Computed values

compound & system & functional & remark & result \\
\hline
Co–ligand bond breaking in Co(CH$_{3}$N(CH$_{2}$)CH$_{2}$CH$_{2}$N(CH$_{3}$)CH$_{3}$)Cl$_{2}$* to produce CoCl$_{2}$* + CH$_{3}$N(CH$_{2}$)CH$_{2}$CH$_{2}$N(CH$_{3}$)CH$_{3}$* on the Al/Co-terminated CoAl(110) slab & - & harmonic transition-state theory on r2SCAN+rVV10//rev-vdW-DF2 & the same calculation in rev-vdW-DF2 missed its lab check on barriers; the energy of spin polarization is rev-vdW-DF2's; the barrier may be too low, as DFT didn't follow the whole path; the slab's lower magnetic state isn't used & log10 of the forward rate constant in s⁻¹ (200 °C) 3.0; log10 of the forward rate constant in s⁻¹ (300 °C) 4.8; log10 of the forward rate constant in s⁻¹ (400 °C) 6.1; log10 of the backward rate constant in s⁻¹ (300 °C, per site at unit coverages) 3.1 \\
reaction Ru(PhEt)(chd)* → Ru(cyclo[C(CHCH3)CHCHCHCHCH])(chd)* + H* on Ru(0001) precovered with 3.8 NH per nm² & 1.59 nm² cell, PhEt: ethylbenzene, chd: 1,3-cyclohexadiene & harmonic transition-state theory on rev-vdW-DF2 & this method missed its lab check on clean surfaces' barriers; may be too fast, as any rise to the separated fragments isn't counted & log10 of the forward rate constant in s⁻¹ (200 °C) 9.6; log10 of the forward rate constant in s⁻¹ (300 °C) 10.2; log10 of the forward rate constant in s⁻¹ (400 °C) 10.6 \\
the reaction CH3CHCH* → CH2CHCH* + H* on Ni-terminated δ-Ni2Si(100) (axes b < a < c) & - & harmonic transition-state theory on r2SCAN+rVV10//rev-vdW-DF2 & the same calculation in rev-vdW-DF2 missed its lab check on barriers & log10 of the forward rate constant in s⁻¹ (200 °C) 5.4; log10 of the forward rate constant in s⁻¹ (300 °C) 6.6; log10 of the forward rate constant in s⁻¹ (400 °C) 7.4; log10 of the backward rate constant in s⁻¹ (300 °C, per site at unit coverages) 9.0 \\
decomposition of adsorbed Al(CH$_{3}$)$_{2}$F to adsorbed Al(CH$_{3}$)F and adsorbed CH$_{3}$ on the Mo(111) surface & - & harmonic transition-state theory on optB88-vdW//rev-vdW-DF2 & the same calculation in rev-vdW-DF2 missed its lab check on barriers; the saddle has no imaginary mode on a rigid slab & log10 of the forward rate constant in s⁻¹ (200 °C) 7.2; log10 of the forward rate constant in s⁻¹ (300 °C) 8.1; log10 of the forward rate constant in s⁻¹ (400 °C) 8.7; log10 of the backward rate constant in s⁻¹ (300 °C, per site at unit coverages) 9.1; log10 of the reaction probability per collision from the gas (300 °C) 0.0 \\
reaction Cu(acac)* + H* → Cu* + Hacac* on Al-terminated θ-CuAl2(001) & Hacac: acetylacetone (enol), acac: acetylacetonate & harmonic transition-state theory on RPBE//rev-vdW-DF2 & the surface itself rearranges & log10 of the forward rate constant in s⁻¹ (200 °C, per site at unit coverages) -0.6; log10 of the forward rate constant in s⁻¹ (300 °C, per site at unit coverages) 1.8; log10 of the forward rate constant in s⁻¹ (400 °C, per site at unit coverages) 3.5; log10 of the backward rate constant in s⁻¹ (300 °C, per site at unit coverages) 7.6 \\
scission of surface-bound CH$_{3}$CH(CH$_{3}$)NCH into surface-bound CH$_{3}$CH(CH$_{3}$)N and CH on the Al/Ni termination of NiAl(110) & - & harmonic transition-state theory on rev-vdW-DF2 & this method missed its lab check on barriers & log10 of the forward rate constant in s⁻¹ (200 °C) 2.2; log10 of the forward rate constant in s⁻¹ (300 °C) 4.0; log10 of the forward rate constant in s⁻¹ (400 °C) 5.3; log10 of the backward rate constant in s⁻¹ (300 °C, per site at unit coverages) 1.8 \\
bond scission of adsorbed SiHCl that gives SiCl* and H* on iridium (111) & - & harmonic transition-state theory on optB88-vdW//rev-vdW-DF2 & the same calculation in rev-vdW-DF2 missed its lab check on barriers; the saddle is mainly another motion than the bond's breaking & log10 of the forward rate constant in s⁻¹ (200 °C) 11.0; log10 of the forward rate constant in s⁻¹ (300 °C) 11.3; log10 of the forward rate constant in s⁻¹ (400 °C) 11.5; log10 of the backward rate constant in s⁻¹ (300 °C, per site at unit coverages) 4.8 \\
the reaction CHCHCHCCCHO* + O* → CCHCHCCCHO* + OH* on Rh(211) & - & harmonic transition-state theory on rev-vdW-DF2 & this method missed its lab check on barriers & log10 of the forward rate constant in s⁻¹ (200 °C, per site at unit coverages) 0.8; log10 of the forward rate constant in s⁻¹ (300 °C, per site at unit coverages) 2.9; log10 of the forward rate constant in s⁻¹ (400 °C, per site at unit coverages) 4.3; log10 of the backward rate constant in s⁻¹ (300 °C, per site at unit coverages) -1.7 \\
elementary step SiCl$_{3}$CH$_{3}$* + * → CH$_{3}$* + SiCl$_{3}$* on Si-terminated NiSi$_{2}$(111) & - & harmonic transition-state theory on RPBE//rev-vdW-DF2 & the reactant is unbound in this method, so this means little & log10 of the forward rate constant in s⁻¹ (200 °C) -4.2; log10 of the forward rate constant in s⁻¹ (300 °C) -1.2; log10 of the forward rate constant in s⁻¹ (400 °C) 0.9 \\
decomposition of adsorbed CHCCH to adsorbed CHC and adsorbed CH on the Cu(111) surface & - & harmonic transition-state theory on r2SCAN+rVV10//rev-vdW-DF2 & the same calculation in rev-vdW-DF2 missed its lab check on barriers & log10 of the forward rate constant in s⁻¹ (200 °C) -5.1; log10 of the forward rate constant in s⁻¹ (300 °C) -1.9; log10 of the forward rate constant in s⁻¹ (400 °C) 0.4; log10 of the backward rate constant in s⁻¹ (300 °C, per site at unit coverages) 6.0 \\
surface decomposition of SiBr$_{2}$N(CH$_{3}$)$_{2}$* to SiBrN(CH$_{3}$)$_{2}$* + Br* on the Si termination of Mo$_{3}$Si(110) & - & harmonic transition-state theory on r2SCAN+rVV10//rev-vdW-DF2 & the same calculation in rev-vdW-DF2 missed its lab check on barriers; no saddle was found on the path & log10 of the forward rate constant in s⁻¹ (200 °C) 12.0; log10 of the forward rate constant in s⁻¹ (300 °C) 12.6; log10 of the forward rate constant in s⁻¹ (400 °C) 13.1; log10 of the backward rate constant in s⁻¹ (300 °C, per site at unit coverages) 11.4 \\
loss of one I atom from adsorbed SiH$_{2}$I$_{2}$ to the surface, forming SiH$_{2}$I* and I*, on Si-terminated WSi$_{2}$(112) in the tetragonal phase & - & harmonic transition-state theory on optB88-vdW//rev-vdW-DF2 & the same calculation in rev-vdW-DF2 missed its lab check on barriers & log10 of the forward rate constant in s⁻¹ (200 °C) 10.6; log10 of the forward rate constant in s⁻¹ (300 °C) 10.9; log10 of the forward rate constant in s⁻¹ (400 °C) 11.2; log10 of the backward rate constant in s⁻¹ (300 °C, per site at unit coverages) -1.5; log10 of the reaction probability per collision from the gas (300 °C) -0.4 \\